First-principles data

## (010)-oriented orthorhombic Hf2ZrIrAu2Al3 surface (No. 38), thickness t = 17.5 Å
WC results
density of states within about 0.2 eV of the Fermi level: 0.569 states/eV per atom

## La2RhAs2 (P63/mmc), (11-20) surface, 4.2 Å film
EV93 results
density of states within about 0.2 eV of the Fermi level: 0.765 states/eV per atom

## (100)-oriented monoclinic Fe5Pd7 surface (No. 12), thickness t = 19.8 Å
LDA results
density of states within about 0.2 eV of the Fermi level: 0.858 states/eV per atom
spin polarisation near the Fermi level: -65.21 %
largest spin moment on one atom: 3.209 μB

## rammelsbergite (nickel diarsenide), (100) facet, thickness t = 11.8 Å
LDA results
density of states within about 0.2 eV of the Fermi level: 0.347 states/eV per atom

## Sc6Ga2N (Fm-3m), (111) surface, 10.0 Å film
HSEsol results
density of states within about 0.2 eV of the Fermi level: 0.682 states/eV per atom

## Nb2Co3Sn (P63/mmc), (10-10) surface, 8.6 Å film
r²SCAN results
density of states within about 0.2 eV of the Fermi level: 1.143 states/eV per atom

## rhombohedral Ti4Ru (No. 166)
r²SCAN+D3(BJ) results
density of states within about 0.2 eV of the Fermi level: 0.881 states/eV per atom

## (101)-oriented tetragonal VPt3Zn2 surface (No. 123), thickness t = 10.7 Å
vdW-DF3-opt1 results
density of states within about 0.2 eV of the Fermi level: 0.551 states/eV per atom

## (100)-oriented tetragonal Zr2Co2Sn surface (No. 127), thickness t = 10.6 Å
r²SCAN+rVV10 results
density of states within about 0.2 eV of the Fermi level: 0.669 states/eV per atom

## (001)-oriented orthorhombic ruthenium dinitride surface (No. 58), thickness t = 4.0 Å
HSE06 results
density of states within about 0.2 eV of the Fermi level: 0.299 states/eV per atom

## (010)-oriented orthorhombic TaPt5 surface (No. 65), thickness t = 5.9 Å
GGA-PBEsol results
density of states within about 0.2 eV of the Fermi level: 0.695 states/eV per atom

## HoRu2Si2 (I4/mmm)
GGA-PBEsol results
remark: doubtful
density of states within about 0.2 eV of the Fermi level: 1.179 states/eV per atom
spin polarisation near the Fermi level: -55.02 %